DFT results

| crystal | space group | case | method | remark | result | expt. |
|---|---|---|---|---|---|---|
| SnPt2S6 | - | As substituting for S (next to 1 Pt and 2 Sn) in a sheet, 1 in 18 | r2SCAN | doubtful | ionization energy 6.07 eV | - |
| Pb2HfTiO6 | P4/mmm | - | PBEsol | - | V/N 13.0 Å³/atom | - |
| ordered Hg₀.₄Zn₀.₆S₀.₈Se₀.₂(11-20) slab | R3m | 7.9 Å thick film | PBEsol | - | electron affinity 4.39 eV | - |
| TeSe5 | C2 | - | vdW-DF-cx | doubtful: it relaxed to a cell whose proportions differ from the given one's by over 8% | V/N 26.6 Å³/atom | - |
| wurtzite ZnO | P63mc | (10-10) surface, 11.4 Å film | PBE+D3 | doubtful: it includes the strain energy of another functional's geometry | surface formation energy 1.15 J/m² | - |
| Au | Fm-3m | (110) surface, 8.7 Å film | PBEsol+D3(BJ) | - | work function Φ 5.09 eV | work function 5.2 eV (fcc, single crystal, (110) face) |
| ordered Ge₂.₅Si₀.₅N₄ | F-43m | neutral Va_N (next to 4 Ge), 28-atom supercell, referenced to the pure elements | LDA | doubtful: it includes the strain energy of another functional's geometry | ΔE_f 2.99 eV | - |
| CsCl-type cesium hydride(110) slab | - | 5.4 Å thick film | PBE | - | electron affinity 0.73 eV | - |
| ordered LiFeP₀.₅Sb₀.₂₅As₀.₂₅ | I4mm | - | PET-OMat-S (machine-learned potential) | - | V/N 14.7 Å³/atom | - |
| TiMoSSe₃ | P3m1 | neutral Va_Ti (next to 6 Se), 36-atom supercell, referenced to the pure elements | PET-MAD-S 1.6 (machine-learned potential) | doubtful: it includes the strain energy of another functional's geometry | ΔE_f 5.12 eV | - |
| HfMoP₂(010) slab | Imm2 | 6.8 Å thick film | PBEsol | doubtful: it includes the strain energy of another functional's geometry | surface formation energy 2.32 J/m² | - |
| marcasite FeTe2 | Pnnm | (001) surface, 7.8 Å film | vdW-DF-cx | - | work function Φ 4.69 eV | - |
| fcc nickel(001) slab | - | 15.6 Å thick film | EAM (force field) | - | surface formation energy 1.57 J/m² | Ni (Fm-3m): mean surface energy 2.385 J/m² (high temperature, printed temperature unit doubtful) |
| Ta2Si | I4/mcm | - | r2SCAN | - | density of states N(E) averaged over approximately E_F ± 0.2 eV 0.505 states/eV per atom | - |
| ε-Ag3Sn | Pmmn | (100) surface, 9.5 Å film | PBEsol | - | nearest-neighbor distance averaged over all atoms 2.901 Å; slab thickness d between the centres of the outermost atoms 7.296 Å; closest atom–atom distance 2.882 Å | - |
| HfSiC2 | Cm | - | r2SCAN+rVV10 | - | V/N 12.8 Å³/atom | - |